compound & case & theory & remark & log10 of the forward rate constant in s⁻¹ at 200 °C & log10 of the forward rate constant in s⁻¹ at 300 °C & log10 of the forward rate constant in s⁻¹ at 400 °C \\
\hline
SiF4* → SiF3* + F* on a RuSi(110) slab (CsCl type, Ru/Si-terminated) with a preadsorbed F coverage of 12.3 nm⁻² & 0.97 nm² cell & harmonic transition-state theory on r²SCAN+rVV10//rev-vdW-DF2 & the same calculation in rev-vdW-DF2 missed its lab check on clean surfaces' barriers; the surface itself rearranges; the layer rearranges into a lower form than its reference; an adsorbed state may be short-lived; the layer has a lower arrangement that the search missed; counts from the reactant's rearranged layer; may include a further rebuilding of the surface & -10.3 & -6.5 & -3.8 \\